Crystal & Symmetry & System & Functional & ΔH$_f$ [eV/atom] & lab value \\
\hline
lutetium aluminum garnet (LuAG) & - & - & r²SCAN & -3.56 & - \\
InNbTe$_2$O$_8$ & Pca2$_1$ & - & r²SCAN & -1.79 & - \\
CuNa$_2$As & Cmcm & - & r2SCAN+rVV10 & -0.46 & - \\
MgSc2S4 & Fd-3m & - & r2SCAN+rVV10 & -2.08 & - \\
ordered MgSn$_{0.5}$Ge$_{0.5}$N$_2$ & Pmn2$_1$ & - & HSE06 & -0.48 & - \\
Y$_7$Te$_2$ & Pnma & - & r2SCAN+rVV10 & -0.67 & - \\
FeRb$_3$Cl$_5$ & I422 & - & r2SCAN+U+rVV10 & -1.92 & - \\
Ni$_2$YLiGe$_2$ & P$\bar{3}$m1 & - & r²SCAN & -0.64 & - \\
PbIn2O5 & Cmcm & - & r²SCAN & -1.48 & - \\
Cu$_2$VTi & P4/nmm & - & r²SCAN & -0.04 & - \\
Hf$_{12}$MgBa$_8$O$_{32}$ & P1 & spin polarisation off & r²SCAN & -3.46 & - \\
Sn$_3$AgSr$_3$ & C2/m & - & r²SCAN & -0.70 & - \\
TaAlO$_3$ & C2/m & - & r²SCAN & -2.32 & - \\
Mn$_5$Sr$_5$O$_{13}$ & P4/m & - & r2SCAN+rVV10 & -2.70 & - \\
InSeS & P2$_1$/c & - & rev-vdW-DF2 & -0.39 & - \\
Mn3Si2Se6 & P-31c & - & r2SCAN+rVV10 & -0.71 & - \\
ScRbO$_2$ & P6$_3$/mmc & - & HSE06 & -2.77 & - \\
InNiLa & P$\bar{6}$2m & - & r²SCAN & -0.50 & - \\
In$_3$Rh$_2$ & P$\bar{3}$m1 & - & r²SCAN & -0.46 & - \\
YAlO$_3$ (yttrium orthoaluminate) & P6$_3$cm & - & HSE06 & -3.39 & YAlO3 (perovskite, Pnma): formation enthalpy = -1813.4 kJ/mol (298 K) \\
TiZr$_6$Y$_{17}$O$_{36}$ & P1 & - & r2SCANh & -3.69 & - \\
ReNb$_7$Ba$_8$O$_{28}$ & Cm & - & r²SCAN & -2.97 & - \\
PdAsSe & P2$_1$3 & - & r²SCAN & -0.39 & - \\
Li$_2$ZrF$_6$ (lithium hexafluorozirconate) & P$\bar{3}$1m & - & r²SCAN & -3.69 & - \\
LiZnCl3 & Cmc21 & - & r2SCAN+rVV10 & -1.70 & - \\
Ta2Au & P42/mnm & - & r²SCAN & -0.07 & - \\
ScWO4 & P2/c & - & r2SCAN+U & -2.88 & - \\
Ba2NbO4 & I4/mmm & no spin & r²SCAN & -3.02 & - \\
luzonite Ga$_{0.75}$Al$_{0.25}$As & - & - & r²SCAN & -0.49 & - \\
Ca6Pd5 & C2/m & - & r2SCAN-L & -0.61 & - \\
Pd$_2$MgSi & Cmcm & - & r²SCAN & -0.69 & - \\
PtCu$_8$Ag$_{16}$P$_7$Se$_{32}$ & P1 & - & r²SCAN & -0.15 & - \\